First-principles data

When orthorhombic YCuO₃ (No. 57) (compare: mixture) is calculated with DFT-LDA, the V_0 (LDA) is 11.53 Å³ per atom and the LDA-calculated formation enthalpy ΔH_f at 0 K is -2.386 eV per atom.